Within DFT (PBEsol), a neutral Ti-site vacancy (v$_{Ti}$) in TiVO$_3$ [R3c] (40-atom supercell, referenced to the pure elements) (remark: doubtful) is found to have an E$_{form}$ of 4.2 eV. CaNbVO$_6$ [Cm] was studied in DFT (r2SCAN), where its enthalpy of formation equals -3.0 eV/atom. Within OFR2, Mn substituting for Ge in beta-MoGe2 [I4/mmm] (5.56% Mn) is found to have a D(E) averaged from about 0.4 eV below to about 0.4 eV above E$_F$ of 0.305 states/eV per atom, a spin polarization ratio near the Fermi energy of 23.78 %, a cell spin magnetic moment of 3.601 Bohr magnetons and a largest atomic spin magnetic moment of 3.542 Bohr magnetons. Zn$_2$Al$_3$GaSe$_8$ [R$\bar{3}$m] was studied in DFT (PBEsol), where its Hill shear modulus equals 34.06 GPa, its polycrystalline Young's modulus (Hill) equals 88.50 GPa, its ΔH$_{mix}$ relative to ZnGa$_2$Se$_4$ (Fd$\bar{3}$m) and ZnAl$_2$Se$_4$ (Fd$\bar{3}$m) equals 0.689 meV/atom, its Poisson's ratio from the Hill-averaged bulk and shear moduli equals 0.299, its aggregate compressional wave velocity V$_P$ equals 4.819 km/s and its transverse acoustic velocity v$_T$ in polycrystalline form equals 2.579 km/s. Within r2SCAN+SOC, the IrPt$_8$(001) surface [I4/mmm] (5.8 Å thick layer) (remark: doubtful: it includes the strain energy of another functional's geometry) is found to have a surface formation energy of 2.1 J m⁻². the Ag$_2$ClBr(100) surface [Fmm2] (5.6 Å thick layer) was studied in hybrid DFT (HSE06), where its calculated minimum direct band gap equals 3.235 eV. Within DFT (r2SCAN), V$_2$Pd$_2$C [R$\bar{3}$m] is found to have an enthalpy of formation of -0.4 eV/atom. NaNiSO4F [C2/c] was studied in DFT (r2SCAN) (remark: not the ground state), where its lattice parameter a equals 6.581 angstrom, its cell length b equals 8.524 angstrom and its c-axis length equals 7.079 angstrom. Within optPBE-vdW, the Al$_2$BAs$_3$(010) surface [Imm2] (22.8 Å thick layer) is found to have an E$_{vac}$ − E$_{CBM}$ of 4.1 eV. Within DFT (r2SCAN), Li substituting for Cu in TiCoPtCu [Pmmm] (1 in 8) is found to have a D(E) averaged from about 0.4 eV below to about 0.4 eV above E$_F$ of 0.372 states/eV per atom. Cs2CaCl2I2 [I4/mmm] was studied in PET-OMAD-S (machine-learned potential), where its atomic volume equals 39 Å³/atom. A neutral Ir-site vacancy (V$_{Ir}$) in NbRuIr$_2$ [P4/mmm] (32-atom supercell, referenced to the pure elements) was studied in hybrid DFT (HSE06) (remark: doubtful: it includes the strain energy of another functional's geometry), where its E$_{form}$ equals 4.2 eV.